First-principles data

Crystal & Space group & System & Functional & Result \\
\hline
HfPtS$_4$ (hafnium platinum sulfide) & P2/m & biaxially strained by -0.75% in the (100) plane & SevenNet-0+D3(BJ) (machine-learned potential) & volume 18.7 Å³/atom \\
ordered Sc$_{0.25}$In$_{0.25}$Al$_{0.5}$N & Pm & constrained to the ScGaAl$_2$N$_4$ lattice & mBJ & theoretical smallest direct gap 3.697 eV \\
Ti$_2$IrPdSi$_4$ (titanium iridium palladium silicide) & Pm & under biaxial strain of +3% in the (001) plane, other dimensions fixed & r2SCAN meta-GGA & mean distance to the nearest neighbour 2.492 Å; shortest distance from Si to its first shell of neighbours 2.439 Å; longest distance from Si to its first shell of neighbours 2.963 Å \\
TiWAl2Co2 & C2221 & - & PET-OMat-S (machine-learned potential) & formation energy -0.31 eV/atom \\
ordered PbZr$_{0.5}$Ti$_{0.5}$O$_3$ & I4mm & +1.5% uniaxial strain parallel to [001] & DFT (PBE) & volume 14.2 Å³/atom \\
intermetallic AlAg & P4/nmm & - & DFT-LDA & density of states within about 0.2 eV of the Fermi level 0.254 states/eV per atom; mean Fermi velocity 9.674 10⁵ m/s \\
intermetallic Co$_2$PtNi$_9$ & P4/mmm & - & DFT (PBEsol) & net magnetic moment 0.77 μB/atom \\
Cs-I & - & biaxially strained by -3% in the (111) plane & DFT (PBE) & density of states within about 0.2 eV of the Fermi level 1.265 states/eV per atom; mean Fermi velocity 5.428 10⁵ m/s; mean in-plane stress, positive in tension -0.103 GPa \\